Simulation summary

Ge2Te3 (space group R-3m), sheet, 2 layers
functional: LDA
work function φ: 4.99 eV

Nb3SiN (space group Cmcm), (110) surface, 9.4 Å film
functional: optB88-vdW
work function φ: 3.97 eV

Sc3Zn4Si2 (space group P-62m, #189), (10-10) surface plane, 5.6 Å film
functional: r²SCAN+D3(BJ)-ATM
work function φ: 3.47 eV

Sc2PtSn (space group P4/mmm, #123), (110) surface plane, 9.3 Å film
functional: vdW-DF
work function φ: 3.35 eV

Y3Fe2B2N3 (space group I4/mmm, #139), (100) surface plane, 5.1 Å film
functional: PBEsol
work function φ: 3.34 eV

MnFe3Ni (space group I4mm, #107), (110) surface plane, 7.9 Å film
functional: PBEsol
work function φ: 4.90 eV

MgVRu2 (space group P4/mmm, #123), (110) surface plane, 4.2 Å film
functional: optB88-vdW
work function φ: 4.33 eV

YSc4 (space group I4/m, #87), (110) surface plane, 5.2 Å film
functional: r2SCAN
work function φ: 2.89 eV

Cu2Al (space group P-3m1, #164), (10-10) surface plane, 10.7 Å film
functional: LDA
work function φ: 4.68 eV

HfTiAsP (space group P-3m1), (11-20) surface, 9.0 Å film
functional: HSE06
work function φ: 4.03 eV

IrCoNiAl3 (space group Amm2, #38), (010) surface plane, 8.2 Å film
functional: r2SCAN
work function φ: 4.88 eV

ScHf5C6 (space group C2/m, #12), (010) surface plane, 14.7 Å film
functional: HSE06
work function φ: 3.86 eV

In3AsSb2 (space group Cmc2_1, #36), (100) surface plane, 8.7 Å film
functional: PBEsol
work function φ: 4.31 eV

La4Ag2O (space group I4/mmm), (100) surface, 12.4 Å film
functional: PBEsol
work function φ: 2.63 eV

YbNi2Si2 (space group I4/mmm, #139), (100) surface plane, 3.9 Å film
functional: r²SCAN+SOC
work function φ: 4.14 eV

Sc6Ir5Pt (space group Cmmm, #65), (010) surface plane, 19.9 Å film
functional: LDA
work function φ: 3.84 eV